First-principles data

crystal	space group	system	method	result
yttrium aluminum oxide (Y3AlO6)	R-3	evaluated at temperature T = 300 K	DFT (r2SCAN)	lattice contribution to the thermal conductivity 9.5 W/m-K; κL (isotopically pure) 9.5 W/m-K; κph with boundary scattering for 100 nm grains 5.5 W/m-K; lattice thermal diffusivity 3.9 mm²/s; volumetric heat capacity at constant volume 2.46 MJ/(m³ K); heat-capacity-weighted mean anharmonic linewidth relative to frequency (%) 1.6
CaMg2ZnF8	Cmmm	at 600 K	DFT (r2SCAN)	κ_lat (a axis) 3.4 W/m-K; lattice thermal conductivity κl in the b direction 2.5 W/m-K; c-axis lattice thermal conductivity 4.0 W/m-K
tungsten molybdenum selenide (WMoSe4)	P-6m2	evaluated at temperature T = 600 K	r²SCAN+rVV10	κ_lat (a axis) 24 W/m-K; lattice thermal conductivity κl in the b direction 24 W/m-K; c-axis lattice thermal conductivity 0.68 W/m-K
Zr(AsO4)F	C2/m	at 300 K	DFT (r2SCAN)	κ_lat (a axis) 5.0 W/m-K; lattice thermal conductivity κl in the b direction 4.3 W/m-K; c-axis lattice thermal conductivity 4.2 W/m-K
barium copper cadmium sulfide (Ba2Cu2Cd2S5)	C2/m	evaluated at temperature T = 300 K	DFT (r2SCAN)	κ_lat (a axis) 1.1 W/m-K; lattice thermal conductivity κl in the b direction 2.6 W/m-K; c-axis lattice thermal conductivity 0.93 W/m-K
AlPS4	P-42c	at 300 K	r²SCAN+rVV10	κ_lat (a axis) 6.5 W/m-K; lattice thermal conductivity κl in the b direction 6.5 W/m-K; c-axis lattice thermal conductivity 0.74 W/m-K
BaGe2As2	P42mc	evaluated at temperature T = 300 K	r²SCAN+rVV10	κ_lat (a axis) 1.7 W/m-K; lattice thermal conductivity κl in the b direction 1.7 W/m-K; c-axis lattice thermal conductivity 1.7 W/m-K
CaAg2P4O12	P4/nbm	evaluated at temperature T = 300 K	DFT (r2SCAN)	lattice contribution to the thermal conductivity 1.7 W/m-K; κL (isotopically pure) 1.7 W/m-K; κph with boundary scattering for 100 nm grains 1.5 W/m-K; lattice thermal diffusivity 0.77 mm²/s; volumetric heat capacity at constant volume 2.18 MJ/(m³ K); heat-capacity-weighted mean anharmonic linewidth relative to frequency (%) 2.8
Be4Te3Se	P-4m2	at 300 K	DFT (r2SCAN)	κ_lat (a axis) 44 W/m-K; lattice thermal conductivity κl in the b direction 44 W/m-K; c-axis lattice thermal conductivity 30 W/m-K
perovskite CaTcO3	-	evaluated at temperature T = 600 K	DFT (r2SCAN)	lattice contribution to the thermal conductivity 4.5 W/m-K; κL (isotopically pure) 4.5 W/m-K; κph with boundary scattering for 100 nm grains 3.7 W/m-K; lattice thermal diffusivity 1.3 mm²/s; volumetric heat capacity at constant volume 3.34 MJ/(m³ K); heat-capacity-weighted mean anharmonic linewidth relative to frequency (%) 3.5
gadolinium lutetium oxide (GdLu7O12)	I212121	evaluated at temperature T = 600 K	DFT (r2SCAN)	κ_lat (a axis) 5.9 W/m-K; lattice thermal conductivity κl in the b direction 5.7 W/m-K; c-axis lattice thermal conductivity 5.7 W/m-K
chromium diselenide	R3m	evaluated at temperature T = 300 K	r²SCAN+rVV10	lattice contribution to the thermal conductivity 27 W/m-K; κL (isotopically pure) 28 W/m-K; κph with boundary scattering for 100 nm grains 13 W/m-K; lattice thermal diffusivity 14 mm²/s; volumetric heat capacity at constant volume 1.90 MJ/(m³ K); heat-capacity-weighted mean anharmonic linewidth relative to frequency (%) 0.80
CsGa3S5	P21/c	at 600 K	r²SCAN+rVV10	lattice contribution to the thermal conductivity 0.58 W/m-K; κL (isotopically pure) 0.58 W/m-K; κph with boundary scattering for 100 nm grains 0.51 W/m-K; lattice thermal diffusivity 0.37 mm²/s; volumetric heat capacity at constant volume 1.55 MJ/(m³ K); heat-capacity-weighted mean anharmonic linewidth relative to frequency (%) 4.4
omeiite (OsAs2)	Pnnm	evaluated at temperature T = 600 K	DFT (r2SCAN)	κ_lat (a axis) 13 W/m-K; lattice thermal conductivity κl in the b direction 14 W/m-K; c-axis lattice thermal conductivity 14 W/m-K
Zn2TeSe	Cm	evaluated at temperature T = 600 K	r²SCAN+rVV10	lattice contribution to the thermal conductivity 4.7 W/m-K; κL (isotopically pure) 4.8 W/m-K; κph with boundary scattering for 100 nm grains 2.9 W/m-K; lattice thermal diffusivity 2.9 mm²/s; volumetric heat capacity at constant volume 1.63 MJ/(m³ K); heat-capacity-weighted mean anharmonic linewidth relative to frequency (%) 2.8
defect chalcopyrite mercury selenogallate	-	evaluated at temperature T = 600 K	r²SCAN+rVV10	κ_lat (a axis) 1.0 W/m-K; lattice thermal conductivity κl in the b direction 1.0 W/m-K; c-axis lattice thermal conductivity 0.99 W/m-K
strontium silver bismuth selenide (SrAgBiSe3)	P21/m	evaluated at temperature T = 300 K	r²SCAN+rVV10	κ_lat (a axis) 0.70 W/m-K; lattice thermal conductivity κl in the b direction 1.1 W/m-K; c-axis lattice thermal conductivity 0.78 W/m-K
nickel oxide (Ni6O7)	P-1	evaluated at temperature T = 300 K	r²SCAN+U	lattice contribution to the thermal conductivity 9.7 W/m-K; κL (isotopically pure) 9.8 W/m-K; κph with boundary scattering for 100 nm grains 6.2 W/m-K; lattice thermal diffusivity 2.8 mm²/s; volumetric heat capacity at constant volume 3.41 MJ/(m³ K); heat-capacity-weighted mean anharmonic linewidth relative to frequency (%) 1.6
MnSc2TeO8	Cmmm	at 600 K	r²SCAN+U	lattice contribution to the thermal conductivity 9.8 W/m-K; κL (isotopically pure) 9.8 W/m-K; κph with boundary scattering for 100 nm grains 7.2 W/m-K; lattice thermal diffusivity 2.9 mm²/s; volumetric heat capacity at constant volume 3.37 MJ/(m³ K); heat-capacity-weighted mean anharmonic linewidth relative to frequency (%) 2.4
clinopyroxene CaCoSi2O6	-	evaluated at temperature T = 600 K	r²SCAN+U	κ_lat (a axis) 3.3 W/m-K; lattice thermal conductivity κl in the b direction 2.9 W/m-K; c-axis lattice thermal conductivity 5.2 W/m-K
gadolinium lutetium oxide (Gd7LuO12)	I212121	evaluated at temperature T = 600 K	DFT (r2SCAN)	lattice contribution to the thermal conductivity 4.8 W/m-K; κL (isotopically pure) 4.8 W/m-K; κph with boundary scattering for 100 nm grains 3.2 W/m-K; lattice thermal diffusivity 1.9 mm²/s; volumetric heat capacity at constant volume 2.54 MJ/(m³ K); heat-capacity-weighted mean anharmonic linewidth relative to frequency (%) 3.6
Ni2GaSbO6	R3	at 300 K	r²SCAN+U	lattice contribution to the thermal conductivity 14 W/m-K; κL (isotopically pure) 14 W/m-K; κph with boundary scattering for 100 nm grains 7.5 W/m-K; lattice thermal diffusivity 4.5 mm²/s; volumetric heat capacity at constant volume 3.02 MJ/(m³ K); heat-capacity-weighted mean anharmonic linewidth relative to frequency (%) 1.3
silicon(IV) selenide	P21/c	evaluated at temperature T = 300 K	r²SCAN+rVV10	κ_lat (a axis) 0.95 W/m-K; lattice thermal conductivity κl in the b direction 2.5 W/m-K; c-axis lattice thermal conductivity 4.0 W/m-K
mercury beryllium telluride (HgBeTe2)	Cm	evaluated at temperature T = 300 K	r²SCAN+rVV10	lattice contribution to the thermal conductivity 1.6 W/m-K; κL (isotopically pure) 1.6 W/m-K; κph with boundary scattering for 100 nm grains 1.0 W/m-K; lattice thermal diffusivity 1.2 mm²/s; volumetric heat capacity at constant volume 1.36 MJ/(m³ K); heat-capacity-weighted mean anharmonic linewidth relative to frequency (%) 3.0